formula	case	functional	remark	isotropic In-115 hyperfine coupling constant of the atom with the largest spin density, charge state +2 [MHz]
oxygen-vacancy–hydrogen complex near the interface of an amorphous HfO2 film on amorphous InGaZnO4	at a depth of 2.0 Å in amorphous InGaZnO4 from interface 2	HSE06 hybrid DFT	one site in one model; the passivant doesn't stay bonded at the defect; its depth differs with its charge; this method missed its lab check	5020.3